Simulation summary

beta-SiC, vanadium atom occupying a silicon lattice site, defect charge +1, concentration 1e20 cm⁻³, carrier-phonon scattering not included; PBEsol (partly with r2SCAN force constants) + T-matrix and Boltzmann transport (remark: the same calculation in r2SCAN missed its lab check on dopants that give free carriers; may not be converged in the phonon mesh; from a small supercell, whose images affect the defect strongly); lattice thermal conductivity at 300 K with defect scattering from the mass difference only 330 W/m·K